We ran mBEEF on C4 Ta1 Ti2 V3 [P-3m1] and found that its DOS within ~0.2 eV of E_F is 0.456 states/eV per atom, its spin polarisation near the Fermi level is 21.57 % and its highest spin magnetic moment among all atomic sites is 1.150 μB.